First-principles data

When tetragonal TlInSeI$_6$ (I$\bar{4}$) is calculated with PBEsol, the computed direct band gap is 1.251 eV.
When half-Heusler TiCoAs (at 12 GPa) is calculated with PBEsol, the computed direct band gap is 2.214 eV.